Calculations on Sn6Si3Ge (Cm) with r²SCAN yield a mixing enthalpy with respect to Imm2 Sn3Si2 and Imm2 Sn3Ge2 of 1.040 meV/atom.